Calculated properties

We ran PBEsol on r²SCAN+rVV10 geometries on (Na, Nb) co-substituted perovskite CaTiO3 (4 Na on Ca sites and 4 Nb on Ti sites per 8 formula units) (SQS, no configurational averaging, zero stress, space group: P1, pseudocubic axes: a ≤ b ≤ c) (remark: not checked against measurements) and found that its mean Born effective charge of Ti along a is 7.04 e, its mean Born effective charge of Ti along b is 6.70 e, its mean Born effective charge of Ti along c is 6.59 e, its mean Born effective charge of Nb along a is 8.12 e, its mean Born effective charge of Nb along b is 8.03 e and its mean Born effective charge of Nb along c is 7.84 e.